formula & system & theory & remark & log10 of the reaction probability per collision from the gas (300 °C, if the layer doesn't block it) \\
\hline
the reaction Rh(CH2CHCHCH2)(Cp)* → Rh(cyclo[CCHCHCHCH])(CH2CHCHCH2)* + H* on Rh(111) precovered with 10.2 O per nm² & 1.57 nm² cell & harmonic transition-state theory on optB88-vdW//rev-vdW-DF2 & the same calculation in rev-vdW-DF2 missed its lab check on clean surfaces' barriers; only an estimate, as no saddle converged; may be too fast, as any rise to the separated fragments isn't counted & 0.0 \\
reaction (CH3)2NNH2* → N(CH3)2* + NH2* on Mo(110) precovered with 4.5 N(CH3)2 per nm² & supercell area of 1.12 nm² & harmonic transition-state theory on rev-vdW-DF2 & this method missed its lab check on clean surfaces' barriers; the layer rearranges into a higher form than its reference, and a lower one may exist; any barrier to entering the layer is left out; only an estimate, as no saddle converged; may be too fast, as any rise to the separated fragments isn't counted & -4.6 \\
cleavage of BH$_{3}$* into BH$_{2}$* and H* on the (111) face of iridium predosed with 2.5 Me-amd per square nanometre & 1.61 nm² cell, Me-amd: N,N'-dimethylacetamidinate & harmonic transition-state theory on rev-vdW-DF2 & this method missed its lab check on clean surfaces' barriers; any barrier to entering the layer is left out; no saddle was found on the path; further bonds break past the saddle & 0.0 \\
reaction Ru(cymene)(chd)* → Ru(cyclo[C(C(CH3)2)CHCHC(CH3)CHCH])(chd)* + H* on Ru(0001) precovered with 5.0 O per nm² & 1.59 nm² cell, chd: 1,3-cyclohexadiene, cymene: p-cymene & harmonic transition-state theory on optB88-vdW//rev-vdW-DF2 & the same calculation in rev-vdW-DF2 missed its lab check on clean surfaces' barriers; any barrier to entering the layer is left out; may be too fast, as any rise to the separated fragments isn't counted & 0.0 \\
the reaction SiH2I2* → SiHI2* + H* on Ni/Si-terminated NiSi(111) precovered with 5.2 I per nm² & 1.16 nm² cell & harmonic transition-state theory on rev-vdW-DF2 & this method missed its lab check on clean surfaces' barriers; the layer rearranges into a higher form than its reference, and a lower one may exist & -7.4 \\